DFT results

Crystal & Symmetry & Method & Cell volume per atom [Å³ per atom] \\
\hline
Bi4 Se4 Sn1 & C2/m & PBEsol & 31.0 \\